- substitutional nitrogen impurity (N_O) in low-density (5.53 g cm⁻³) amorphous InGaZnO<sub>4</sub>, parent site O, CN = 4: Zn (1.98 Å), In (2.15, 2.40, 2.40 Å): DD-PBE0 (remark: a learned potential made the glass; not checked against measurements, and a related check on crystals missed; a single hole may be bound too weakly; one site in one model) correlation energy U including structural relaxation -0.59 eV